DFT results

## cubic titanium disulfide [Fd-3m, cubic], [001] axis strained uniaxially by -2.4%
LAK results
calculated band gap: 0.00 eV
expt.: unstrained TiS2 (C6 (CdI2 type), P-3m1): optical gap = 0.7 eV (298 K, near-stoichiometric, slightly Ti-rich)

## C5H5NSe3 [P-1, triclinic]
r2SCAN+D3(BJ) results
remark: doubtful
mean electronic relative permittivity: 4.421
long-wavelength refractive index (mean over directions): 2.103

## Sc2TiO [P63/mmc, hexagonal], under biaxial strain of +1% in the (0001) plane
r2SCAN results
density of states within about 0.2 eV of the Fermi level: 0.803 states/eV per atom
energy relative to the unstrained cell: 2.471 meV/atom
mean in-plane stress, positive in tension: 2.627 GPa

## CdGe3Se2Te2 [R3m, rhombohedral]
r2SCAN results
calculated smallest direct gap: 0.931 eV

## Co3PdNi2 [P2/m, monoclinic]
LDA results
density of states within about 0.2 eV of the Fermi level: 1.231 states/eV per atom
spin polarisation near the Fermi level: -75.05 %
largest spin moment on one atom: 1.697 μB

## V3RhPt4 [Amm2, orthorhombic], under an applied pressure of 4 GPa
PBEsol results
volume: 13.7 Å³/atom

## CdHg2S2Se [R3m, rhombohedral], under biaxial strain of -0.75% in the (0001) plane
PBEsol results
energy relative to the unstrained cell: 0.938 meV/atom
mean in-plane stress, positive in tension: -0.699 GPa

## Zn2SeTe [Cm, monoclinic]
r2SCAN results
density: 5.460 g/cm³
mean distance to the nearest neighbour: 2.506 Å
lattice constant a: 7.206 Å
lattice constant b: 4.164 Å
lattice constant c: 6.839 Å
β of the conventional cell: 90.00 °

## Pb5SnS6 [P2/m], at 1.5 GPa
BEEF-vdW results
calculated band gap: 0.32 eV

## Ag2Ir5 [I4/mmm, tetragonal], in the Ag2Cu5 lattice
r2SCAN+rVV10 results
density of states within about 0.2 eV of the Fermi level: 0.704 states/eV per atom

## CaPb2Te3 [P-3m1, trigonal], in the SrPb2Te3 lattice
r2SCAN results
elastic constant C33: 55.32 GPa
elastic constant C44: 30.21 GPa
Poisson's ratio (Hill average): 0.227
longitudinal speed of sound in a polycrystal: 3.136 km/s
transverse speed of sound in a polycrystal: 1.865 km/s
elastic Debye temperature: 186.1 K

## SiP2O6F2 [P-3], +1.5% biaxial strain in the (0001) plane, other dimensions held
HSE06+BSE results
binding energy of the lowest direct exciton: 1.454 eV
refractive index at 589 nm with excitons: 1.594